DFT results

We ran r2SCAN meta-GGA on tetragonal Fe5Rh2Pt (I4/mmm) and found that its Vzz(Pt) is 5.04 ×10²¹ V/m² and its (Vxx − Vyy)/Vzz at the Pt site is 0.00. We ran r2SCAN with HSE06 band edges on interstitial Ba in BaGe4O9 (P321) (in the growth that favours it most) and found that its defect formation energy E^f for a mid-gap Fermi level is 1.19 eV.